Simulation summary

formula  symmetry  method  largest longitudinal e [C/m²]  largest longitudinal d [pC/N]  largest shear d [pC/N]  size of hydrostatic d [pC/N]  largest longitudinal g [mV m/N]  largest thickness coupling k2 [%]
KYSiS4  P21, #4  r²SCAN  0.27  4.1  8.1  1.4  57.2  1.1